{"compound": "rhombohedral Cd3HgSeTe3", "space_group": "R3m", "method": "GGA-PBE", "theoretical band-gap energy [eV]": 0.19}
{"compound": "rhombohedral boron oxide", "space_group": "R-3c", "system": "two-dimensional crystal, 4-layer-thick film", "experimental value": "bulk B2O3 (α, hexagonal, P3121): band gap = 9.0 eV", "method": "r2SCAN+rVV10", "theoretical band-gap energy [eV]": 5.52}